Task: estimate the PBEsol (partly with r2SCAN force constants) + T-matrix and Boltzmann transport result for a Rh-on-Zn substitution in wurtzite OZn [P63mc, #186] (neutral, 3 unpaired electrons, 1e20 defects/cm³) (remark: the same calculation in r2SCAN missed its lab check; leaves out scattering by the defect's spin or reorientation).
Answer: phonon thermal conductivity normal to the c-axis at room temperature 27.1 W/(m·K) and phonon thermal conductivity parallel to the c-axis at room temperature 31.4 W/(m·K)

Task: estimate the harmonic transition-state theory on RPBE//rev-vdW-DF2 result for the reaction Ru(CH2CHCHCH2)(PhEt)* + O* → Ru(PhEt)* + CH2CHCHCH2O* on Ru(10-11) (PhEt: ethylbenzene) (remark: the barrier may be far too high, as the path may not begin at the reactant's lowest pose; an earlier saddle may be higher).
Answer: log10 of the backward rate constant in site⁻¹ s⁻¹ at 300 °C and unit coverages -2.7